Within a mean-field microkinetic model on r2SCAN+rVV10//rev-vdW-DF2 (worse than guessing on published processes), two-step (AB) thermal ALD of Mo on single-crystal Mo(110), A = Mo(CO)6, B = CH3OH (doses: 10 Pa for 2 s then 100 Pa for 10 s, with 5 s purges) (remark: this model missed its lab check; the model has no sink for the precursor's carbon, so any that stays limits growth; saturation is unsure, as dense layers rebuild the surface; unlimited, CVD-like growth from an endless supply of gas, with solid C favoured; the precursor alone deposits more if its residues can form a compound) is found to have a net growth per cycle (GPC) of Mo at 400 °C of 3700 atoms/nm².